Crystal, Space group, Method, Formation energy [eV/atom]
triclinic Ba₈Rh₇SbF₄₀, P1̄, DFT-r2SCAN, -2.87
triclinic Sc₁₇Mo₃TcO₃₆, P1, DFT-r2SCAN, -3.38
orthorhombic YSeI, Pmmn, r²SCAN+rVV10, -1.95
triclinic Sr₂₄MgIr₇O₄₈, P1̄, DFT-r2SCAN, -2.28